When a carbon–silicon divacancy in β-SiC (3C polytype, charge 0, spin 1, about C3v symmetry, nucleus: C with 3 Si at 1.83 Å, with the most spin, mean of 3 alike) is calculated with HSE06, the isotropic ¹³C hyperfine coupling a is 70.6 MHz, the axial ¹³C hyperfine coupling b (A∥ = a + 2b) is 23.0 MHz, the net spin on the atom (in its Voronoi cell) is 0.532 electrons, the net s spin on the atom (in its PAW sphere) is 0.028 electrons and the net p spin on the atom (in its PAW sphere) is 0.265 electrons.